Compound & Theory & Remark & Barrier for exchange with a surface atom [eV] \\
\hline
single Pd adatom on a (1×1) Pd monolayer on Cu(111) & r2SCAN+rVV10 & not checked against measurements; the adatom is metastable, as it's lower once it enters or rearranges the surface; the added element's arrangement is assumed & 0.876 \\
a single Cu adatom on Mo(100) & r2SCAN+rVV10 & this method missed its lab check on barriers; probably depends on the cell's size; the slab's magnetism may be an artefact & 1.257 \\